Computed values

ordered Hf0.5Zr0.5O2 (space group Pc), silicon on the hafnium site next to silicon on the hafnium site, polar orthorhombic phase, Hf and Zr in alternate (001) planes, charge +1, spin 1/2, about C1 symmetry, nucleus: Zr with 7 O at 2.09 to 2.29 Å, 3.7 Å from the atom with the most spin by HSE06 (remark: a lower, rearranged state exists; the isotropic part is numerically unsure by about 3 MHz; the isotropic part lacks core polarization) -> ⁹¹Zr hyperfine interaction tensor eigenvalue closest to zero 1.85 MHz, ⁹¹Zr hyperfine interaction tensor eigenvalue of second-largest magnitude 2.70 MHz, largest-magnitude principal value of the ⁹¹Zr hyperfine tensor 2.93 MHz
m-ZrO2, vacant oxygen site next to gallium on the zirconium site, charge +2, spin 1/2, on the O site with 3 Zr at a mean 2.09 Å, about C1 symmetry, nucleus: Zr with 7 O at 2.03 to 2.68 Å, 2.68 Å from the atom with the most spin by HSE06 (remark: the isotropic part is numerically unsure by about 3 MHz; the isotropic part lacks core polarization) -> ⁹¹Zr hyperfine interaction tensor eigenvalue closest to zero 2.58 MHz, ⁹¹Zr hyperfine interaction tensor eigenvalue of second-largest magnitude 2.68 MHz, largest-magnitude principal value of the ⁹¹Zr hyperfine tensor 3.21 MHz
zircon (ZrSiO4), interstitial hydrogen next to aluminum on the silicon site, charge +1, spin 1/2, about C1 symmetry, nucleus: Zr with 8 O at 2.06 to 2.32 Å, 2.23 Å from the atom with the most spin by HSE06 (remark: the isotropic part is numerically unsure by about 3 MHz; the isotropic part lacks core polarization) -> ⁹¹Zr hyperfine interaction tensor eigenvalue closest to zero 7.35 MHz, ⁹¹Zr hyperfine interaction tensor eigenvalue of second-largest magnitude 7.75 MHz, largest-magnitude principal value of the ⁹¹Zr hyperfine tensor 9.18 MHz